Calculated properties

[HSE06] zinc-blende InP [F-43m], Se on P's site next to a vacancy of P, charge +1, spin 1/2, about C1 symmetry (remark: this charge is never the stable one): N↑ − N↓ summed over all In atoms = 0.66 electrons, N↑ − N↓ summed over all P atoms = 0.32 electrons, N↑ − N↓ summed over all Se atoms = 0.02 electrons